Computed values

the reaction CH3CH(CH3)NCCHNC(C)CH3* → CH3CH(CH3)NCCHN* + CH3CC* on Al/Co-terminated CoAl(110) | RPBE//rev-vdW-DF2 (remark: not checked against measurements) | energy change of the surface reaction, each species adsorbed on its own -0.12 eV
removal of one chlorine atom from an isolated SeCl4 molecule to leave SeCl3 | r2SCAN-D4//ωB97X-D3(BJ) (remark: not checked against measurements) | bond strength (BDE, 0 K) 1.88 eV
gaseous Ti(tBu)Cl3, name: (tert-butyl)trichlorotitanium | ωB97M-V//ωB97X-D3(BJ) | weight of C-centered 2p orbitals in the vertical-ionization hole orbital 47 % | weight of Ti-centered 3d orbitals in the vertical-ionization hole orbital 27 % | weight of H-centered 1s orbitals in the vertical-ionization hole orbital 15 % | weight of Cl-centered 3p orbitals in the vertical-ionization hole orbital 4 % | hole-orbital RMS radius (vertical ionisation) 1.8 Å
amorphous In-Ga-Zn oxide (In:Ga:Zn = 1:1:4), Zn atom (neighbours O at 1.88, 2.01 and 2.02 Å; H at 1.63 Å; nearest metal Zn at 2.72 Å; 1.63 Å from the defect) at an O vacancy holding one H (charge -1; as H on metal; the missing O was bonded to 1 Ga and 2 Zn; nearest metals Zn at 1.6 Å, Zn at 1.7 Å, Zn at 2.1 Å, Zn at 2.2 Å and Zn at 3.3 Å) | HSE06 on r2SCAN geometries (remark: such values missed their lab check; a learned potential made the glass; it may ionize in a larger cell; metals trap two of the electrons, and in HSE06 such forms are almost never as stable as charge +1; includes a lasting rearrangement of the glass) | nuclear quadrupole coupling constant C_Q of ⁶⁷Zn 18.5 MHz | electric field gradient asymmetry parameter 0.80
amorphous In-Ga-Zn oxide (In:Ga:Zn = 10:1:1), O atom (neighbours In at 2.09 Å (which has 5 O), In at 2.13 Å (4 O), Zn at 2.17 Å (4 O), In at 2.39 Å (5 O); 1.39 Å from the defect) at an O vacancy (charge +2; the missing O was bonded to 4 In; nearest metals In at 2.1 Å, In at 2.4 Å, In at 2.6 Å, In at 2.6 Å and Zn at 3.4 Å) | LAK ΔSCF on r2SCAN geometries (remark: not checked against measurements; a learned potential made the glass; without the cell's charged background, about 0.2 eV higher per unit of positive charge) | O 1s XPS binding energy shift vs. the mean over O atoms in the defect-free film 1.16 eV
LaNi2In (Pmma, #51), r²SCAN geometry, b < a < c setting | HSE06 + Boltzmann transport with a constant mean free path (remark: not checked against measurements) | orbital contribution to the transverse MR ratio (3-axis avg., B·λ = 100 T·nm) 2.2 % | orbital contribution to the transverse MR ratio (3-axis avg., B·λ = 1000 T·nm) 52 % | orbital LMR at B × MFP = 100 T nm (mean of three axes) 1.1 % | orbital LMR at B × MFP = 1000 T nm (mean of three axes) 20 %
standard-density a-SiO2 network prepared by the bond-switch technique, one N2 molecule, deepest energy well in a single cell, centered 3.24 Å from the closest atom of the undisturbed matrix, with a closest contact of 3.15 Å between N and O | r2SCAN on r2SCAN+rVV10 geometries (remark: not checked against measurements; the glass is a bond-switching model) | ΔE_sol (free gas → dissolved state, negative if exothermic) -0.08 eV
B-doped layered hexagonal Al0.75Sc0.25N (8.33% of cation sites, layers held flat), epitaxially strained to the (0001) plane of the wurtzite phase at -2% biaxial strain, single Al32Sc12B4N48 SQS | HSE06 on r2SCAN+rVV10 geometries (remark: not checked against measurements) | film energy relative to the wurtzite-type film 291.1 meV per formula unit
gaseous Fe(dmbd)(CO)2, name: dicarbonyl(2,3-dimethylbutadiene)iron | ωB97M-V//ωB97X-D3(BJ) (remark: a ground state's spin is unsure; spin-contaminated) | change in anion energy upon geometry optimization from the neutral structure -0.38 eV
vacant O site at the 180° domain wall lying in the (010) plane of the polar o-phase (Pca2₁) of HfO2, same tetragonal distortion in both domains, no polar-layer offset, q = 0, defect at nonpolar parent coordinates (0.25, 0.25, 0.25), 4-coordinate O site, 53 Å² of DW per defect, DW motion without O leaving its cation tetrahedron | r2SCAN+rVV10 (remark: not checked against measurements) | domain-wall step barrier through the defect, easier direction 0.229 eV | ΔE‡ of the domain-wall step through the defect, harder direction 0.306 eV | overall energy barrier for the domain wall to pass the defect, easier direction 0.318 eV | ΔE_barrier for the DW to pass the defect, overall, harder direction 0.319 eV | pristine-wall migration barrier for the same area of wall 0.264 eV
ring opening of adsorbed cyclo[BBB] to adsorbed BBB on Rh(211) | r2SCAN+rVV10//rev-vdW-DF2 (remark: the same calculation in rev-vdW-DF2 missed its lab check; the saddle has no imaginary mode on a rigid slab; the barrier may be too low, as DFT didn't follow the whole path; the slab's lower magnetic state isn't used) | activation barrier relative to the adsorbed reactant 0.10 eV
substitutional Ir on the W site in amorphous Ta40W35Si25, avg. over sites | DFT-r2SCAN (remark: a learned potential made the glass) | Ir Bader charge -1.68 e | Bader region volume of the Ir atom 20.5 Å3 | local moment on the Ir atom 0.0 Bohr magnetons | distance from Ir to its nearest neighbor 2.40 Å
monoclinic zirconia, fluorine–hydrogen defect pair (F_{i}–H_{i}), charge +1, spin 1/2, about C1 symmetry, nucleus: Zr with 7 O at 2.06 to 2.27 Å, 3.06 Å from the atom with the most spin | r2SCAN on HSE06 geometries (remark: the isotropic part lacks core polarization; in a test radical the isotropic part was over 25% off the all-electron value) | anisotropic component (A∥ − A_iso)/2 of the ⁹¹Zr hyperfine tensor -0.13 MHz
clean β-Si3N4(0001) surface, band of the C-H stretch of CH2 bonded to C and N (the 2nd highest in wavenumber of 3 such; 3 modes per cell) at the reacting site after the step Hf(NEtMe)4 → Hf(NEtMe)3* + NEtMe*, 1.5 nm² surface cell | DFT-PBEsol (remark: not checked against measurements; the product may have lower forms) | integrated IR absorption intensity per cell, polarised along the surface normal 20 km/mol
clean ruthenium (0001) surface, inhibitor layer of 1,2-ethanedithiol (bound by ethanedithiol → C2H5S2* + ½ H2), in-plane cell area 1.57 nm², areal density of 0.6 molecules/nm² | r2SCAN+rVV10 | vacuum level relative to the Fermi level, E_vac − EF 4.16 eV
amorphous InGaZnO4, O atom (bonded to 1 In and 2 Ga; 2.93 Å from the defect) at an O vacancy holding two H (charge +2; as one H on metal and a hydroxyl; the missing O was bonded to 3 In; nearest metals In at 2.0 Å, In at 2.1 Å, In at 2.3 Å, Zn at 3.1 Å and In at 3.2 Å) | LAK on r2SCAN geometries (remark: such values missed their lab check; a learned potential made the glass) | nuclear quadrupole coupling constant C_Q of ¹⁷O 5.32 MHz